Formula & Case & Method & Remark & Solute-induced change in the work of separation per solute atom in the Rice-Wang model, solute staying where cleavage leaves it (negative = embrittling) [eV] & Change in the Griffith work of interfacial separation due to the solute (solute left at the site where cleavage finds it) [J m-2] & ΔE_seg,surf vs substitutional site in bulk CuAl2, as-cleaved solute position, negative if bound [eV] \\
\hline
In replacing Al at the (211) twin in θ CuAl2 & 0.74 nm² per solute atom & r²SCAN & not checked against measurements & -0.34 & -0.07 & -0.55 \\